Calculated properties

Cs2AgAuF6 in I4/mmm by OFR2 -> electron effective mass 1.32 mₑ
ordered RuGe<sub>0.5</sub>Si<sub>0.5</sub> in Fm-3m, (110) facet, 6.3-Å-thick slab by HSEsol -> density of states within about 0.2 eV of the Fermi energy 0.402 states/eV per atom
half-Heusler YbPtSb, neutral point defect Yb<sub>Pt</sub>, simulation box of 24 atoms by HISS -> density of states within about 0.4 eV of the Fermi energy 0.565 states/eV per atom
Cs2IrCl4Br2 (101) surface in I4/mmm, 11.9 Å slab by rMS-RPBEl -> work function Φ 5.44 eV